First-principles data

| compound | symmetry | method | volume [Å³ per atom] |
|---|---|---|---|
| TaCu | P-6m2 | LDA | 15 |
| Hf4C2AsTe | P-6m2 | PBEsol | 16 |